Computed values

crystal	space group	system	method	remark	highest stable charge [e]	lowest stable charge [e]
Si	-	Al_Si-N_Si pair	HSE06 hybrid DFT	shallow levels aren't counted	0	-1
polar orthorhombic HfO₂	Pca2₁, no. 29	Si_Hf-v_O pair	HSE06 hybrid DFT	shallow levels aren't counted	2	-4